{"formula": "hydrogen interstitial in a-InGaZnO4", "case": "q = -1, hydroxyl site: O coordinated by Zn (2.02 Å), Zn (2.14 Å), In (2.37 Å), next O 2.26 Å away from H", "xc": "r²SCAN", "remark": "a learned potential made the glass; this method's wavenumbers just missed their lab check", "harmonic O–H bond-stretching wavenumber [1/cm]": 3731, "O-H bond length [angstrom]": 0.966, "Bader net charge on hydrogen [e]": 0.56}